formula & symmetry & system & functional & E$_{form}$ [eV] \\
\hline
WMo7N8 & Pmm2 & neutral Mo vacancy (site 1 of 5), 32-atom cell, from the pure elements & GGA-PBEsol & 1.41 \\
InS$_{3}$Sc & P6$_{3}$/mmc & neutral Sc monovacancy, 30-atom cell, chemical potentials of the pure elements & SevenNet-0 (machine-learned potential) & 6.66 \\
Ba$_{2}$NbO$_{6}$Zr & P4/mmm & neutral Ba monovacancy, 30-atom cell, chemical potentials of the pure elements & GGA-PBEsol & 3.04 \\
ordered MoS$_{1.5}$Se$_{0.5}$ & P3m1 & neutral Mo-on-S antisite (site 3 of 3), 24-atom cell, chemical potentials of the pure elements & rev-vdW-DF2 & 5.31 \\